With PBEsol on r²SCAN geometries, we obtain for migration of the Ag interstitial in Ta (space group #229) (remark: the same calculation in r2SCAN missed its lab check) a maximum saddle-point energy along the path, referenced to the guest atom on a substitutional site of 4.89 eV.